Computed values

At the r²SCAN on HSE06 geometries level, a H<sub>i</sub>-N<sub>O</sub> pair in magnesium oxide (MgO) (charge -1, spin 1/2, about Cs symmetry, nucleus: H with 4 Mg at 1.85 to 1.88 Å and 4 O at 1.91 to 1.98 Å, part of the defect and with the most spin) (remark: this charge is never the stable one) shows an isotropic component of the ¹H hyperfine tensor of 1211 MHz, a ¹H anisotropic hyperfine constant b (A∥ = a + 2b) of 1.72 MHz and a site spin magnetisation (Voronoi-cell integration) of 0.494 electrons.

According to DD-PBE0 on HSE06 geometries, a H<sub>i</sub>-Ca<sub>Al</sub> pair in alpha-alumina (charge -1, spin 1/2, about C1 symmetry, nucleus: H with 2 Al at 1.91 to 1.99 Å and 6 O at 1.98 to 2.15 Å, part of the defect and with the most spin) (remark: this charge is never the stable one) has an isotropic component of the ¹H hyperfine tensor of 1425 MHz, a ¹H anisotropic hyperfine constant b (A∥ = a + 2b) of 7.37 MHz and a site spin magnetisation (Voronoi-cell integration) of 0.668 electrons.